First-principles data

## bismuthyl fluoride (No. 62)
r²SCAN results
per-atom electron population of the occupied Bi(6s) states: 1.8
band center ε_6s − E_VBM of occupied Bi states: -7.79 eV
per-atom electron population of the occupied Bi(6p) states: 1.2
band center ε_6p − E_VBM of occupied Bi states: -3.34 eV
per-atom electron population of the occupied O(2p) states: 5.0
band center ε_2p − E_VBM of occupied O states: -1.93 eV

## Sc5Ir4Cu (No. 123)
r²SCAN results
remark: metallic, and in good metals electrons carry most of the heat
Pugh's ductility index (B/G): 2.02
P-wave velocity VP: 4.92 km s⁻¹
vt: 2.69 km s⁻¹
Debye sound velocity vD: 3.00 km s⁻¹
Debye temperature θD: 349 K
κL,min: 0.88 W/m-K

## CsK(BH4)2 (No. 166)
r²SCAN shifted to the HSE06 gap results
direct-transition absorption onset at α = 1 × 10⁴ cm⁻¹: 7.20 eV
calculated offset of the absorption onset above the band gap: 0.22 eV
direct-transition absorption onset at α = 10 × 10⁴ cm⁻¹: 7.33 eV
α_direct at λ = 589 nm: 0.00 per μm
photovoltaic efficiency limit of a 0.5 μm film from direct optical transitions: 0.0 %

## CaPtSi3 (I4mm)
r²SCAN results
plasma frequency: 4.77 eV
Fermi velocity vF (rms): 7.46 ×10⁵ m/s
ρ·λ: 17.0 ×10⁻¹⁶ Ω m²
minimum plasma frequency: 4.26 eV
maximum plasma frequency: 5.01 eV
ρλ product along the best axis: 16.0 ×10⁻¹⁶ Ω m²